Computed values

Al3InP4 (P-43m), nickel incorporated on the aluminum sublattice (Ni_Al), ordered phase of the alloy by r²SCAN → r_min(Ni–P), charge state q = +2 2.22 angstrom, distance of the Ni atom from the lattice site, charge +2 0.01 angstrom, r_min(Ni–P), charge state q = 0 2.28 angstrom, distance of the Ni atom from the lattice site, charge 0 0.00 angstrom, r_min(Ni–P), charge state q = -1 2.30 angstrom, distance of the Ni atom from the lattice site, charge -1 0.13 angstrom